1. reaction IrOBr(g) → IrO(g) + Br(g): CCSD(T)//ωB97X-D3(BJ) (remark: not checked against measurements; some of this molecule's thresholds have a large triples correction; spin-contaminated; a ground state's spin is unsure) bond dissociation energy at 0 K 3.70 eV
2. the gas-phase dissociation BF2(OH) → BF2 + OH: PBE0-D3(BJ)//ωB97X-D3(BJ) (remark: not checked against measurements) bond dissociation energy at 0 K 6.27 eV
3. gas-phase dissociation InH2(NEt2) → InH(NEt2) + H: r²SCAN-D4//ωB97X-D3(BJ) (remark: not checked against measurements) bond dissociation energy at 0 K 2.89 eV
4. reaction GeCl$_{2}$Br(g) → GeClBr(g) + Cl(g): CCSD(T)//ωB97X-D3(BJ) (remark: not checked against measurements) bond dissociation energy at 0 K 1.93 eV
5. gas-phase dissociation InCl2(NHtBu) → InCl(NHtBu) + Cl: ωB97M-V//ωB97X-D3(BJ) (remark: not checked against measurements) bond dissociation energy at 0 K 3.90 eV
6. gas-phase dissociation Se(SiMe3)2 → Se(SiMe3) + SiMe3: B2GP-PLYP-D3(BJ)//ωB97X-D3(BJ) (remark: not checked against measurements) bond dissociation energy at 0 K 3.58 eV
7. the gas-phase dissociation FeCpMe(CO) → FeMe(CO) + Cp: PBE0-D3(BJ)//ωB97X-D3(BJ) (remark: not checked against measurements) bond dissociation energy at 0 K 2.84 eV
8. reaction AuF$_{2}$(g) → AuF(g) + F(g): B2GP-PLYP-D3(BJ)//ωB97X-D3(BJ) (remark: not checked against measurements; includes a large, rough spin-orbit shift; an electronic state is unsure) bond dissociation energy at 0 K 2.91 eV
9. the gas-phase dissociation ZnHBr → ZnBr + H: B2GP-PLYP-D3(BJ)//ωB97X-D3(BJ) (remark: not checked against measurements) bond dissociation energy at 0 K 3.22 eV
10. reaction SnF$_{2}$(OH)(g) → SnF(OH)(g) + F(g): B2GP-PLYP-D3(BJ)//ωB97X-D3(BJ) (remark: not checked against measurements) bond dissociation energy at 0 K 2.59 eV
11. the gas-phase dissociation IrCp(chd) → IrCp + chd, chd: 1,3-cyclohexadiene: ωB97M-V//ωB97X-D3(BJ) (remark: not checked against measurements) bond dissociation energy at 0 K 4.75 eV
12. the gas-phase dissociation SiBr4 → SiBr3 + Br: PBE0-D3(BJ)//ωB97X-D3(BJ) (remark: not checked against measurements) bond dissociation energy at 0 K 3.68 eV
13. the gas-phase dissociation NbFCl2 → NbCl2 + F: B2GP-PLYP-D3(BJ)//ωB97X-D3(BJ) (remark: not checked against measurements) bond dissociation energy at 0 K 5.81 eV
14. gas-phase dissociation AcOMe → CH3OC(O)CH2 + H, parent molecule: methyl acetate: PBE0-D3(BJ)//ωB97X-D3(BJ) (remark: not checked against measurements) bond dissociation energy at 0 K 4.04 eV
15. the gas-phase dissociation HfMeF → HfF + CH3: B2GP-PLYP-D3(BJ)//ωB97X-D3(BJ) (remark: not checked against measurements; the spin-orbit correction may lower a closed shell slightly too much) bond dissociation energy at 0 K 2.90 eV
16. gas-phase dissociation GeEt4 → GeEt3 + C2H5: r²SCAN-D4//ωB97X-D3(BJ) (remark: not checked against measurements) bond dissociation energy at 0 K 2.96 eV
17. reaction CoOBr(g) → CoBr(g) + O(g): r²SCAN-D4//ωB97X-D3(BJ) (remark: not checked against measurements) bond dissociation energy at 0 K 4.73 eV
18. reaction CHClI(g) → CClI(g) + H(g): PBE0-D3(BJ)//ωB97X-D3(BJ) (remark: not checked against measurements) bond dissociation energy at 0 K 3.87 eV
19. gas-phase dissociation Pt(CO)2(SMe2) → Pt(CO)(SMe2) + CO: r²SCAN-D4//ωB97X-D3(BJ) (remark: not checked against measurements) bond dissociation energy at 0 K 1.17 eV
20. the gas-phase dissociation RuCl2Br2 → RuCl2Br + Br: ωB97M-V//ωB97X-D3(BJ) (remark: not checked against measurements) bond dissociation energy at 0 K 1.80 eV
21. gas-phase dissociation Ru(CO)3(NCMe) → Ru(CO)3 + MeCN, NCMe: acetonitrile: ωB97M-V//ωB97X-D3(BJ) (remark: not checked against measurements) bond dissociation energy at 0 K 1.35 eV
22. reaction IrF(CO)$_{3}$(g) → Ir(CO)$_{3}$(g) + F(g): ωB97M-V//ωB97X-D3(BJ) (remark: not checked against measurements) bond dissociation energy at 0 K 4.73 eV
23. gas-phase dissociation Mo(NtBu)F2 → Mo(NtBu)F + F: r²SCAN-D4//ωB97X-D3(BJ) (remark: not checked against measurements) bond dissociation energy at 0 K 5.38 eV
24. the gas-phase dissociation MoCl4(PMe3)2 → MoCl3(PMe3)2 + Cl: PBE0-D3(BJ)//ωB97X-D3(BJ) (remark: not checked against measurements) bond dissociation energy at 0 K 3.20 eV